tetragonal Ti$_{2}$ZrHfN$_{4}$(110) surface in P4mm, 8.8 Å thick film | PBEsol | surface energy: 1.50 J/m2
cubic SnFeMnTa(110) surface in F$\bar{4}$3m, 10.7 Å thick film | r²SCAN+rVV10 | surface energy: 1.69 J/m2
tetragonal MoNbN(100) surface in P4/nmm, 6.1 Å thick film | r2SCAN | surface energy: 3.19 J/m2
orthorhombic ZnCdS$_{2}$(100) surface in Pmn2$_{1}$, 3.9 Å thick film | PET-OMat-S+D3(BJ) (machine-learned potential) | surface energy: 0.48 J/m2
trigonal SnAg$_{6}$Sr$_{2}$(10$\bar{1}$0) surface in P$\bar{3}$m1, 10.3 Å thick film | vdW-DF2 (remark: doubtful: it includes the strain energy of another functional's geometry) | surface energy: 0.49 J/m2
Sr3Au2Ga4 in C2/m, (010) surface, 9.0 Å film | PBEsol | surface energy: 0.93 J/m2
Ni8P in I4/mmm, (110) surface, 10.3 Å film | r2SCAN (remark: doubtful) | surface energy: 2.62 J/m2
tetragonal Al$_{4}$CuNiRu$_{2}$(100) surface in I4mm, 8.0 Å thick film | HSE12s (remark: doubtful: it includes the strain energy of another functional's geometry) | surface energy: 2.15 J/m2
Sc4AsS3 in I4/mmm, (100) surface, 7.8 Å film | WC (remark: doubtful: it includes the strain energy of another functional's geometry) | surface energy: 0.72 J/m2
Mg3Hf2TiN6 in C2/m, (100) surface, 19.8 Å film | r²SCAN+D3(BJ)+SOC (remark: doubtful: it includes the strain energy of another functional's geometry) | surface energy: 1.57 J/m2
hexagonal Cu$_{3}$Co$_{2}$Ti$_{3}$(10$\bar{1}$0) surface in P$\bar{6}$2m, 11.2 Å thick film | PBEsol | surface energy: 2.71 J/m2
tetragonal CuKFCl$_{2}$(100) surface in I4/mcm, 13.9 Å thick film | r2SCAN | surface energy: 0.26 J/m2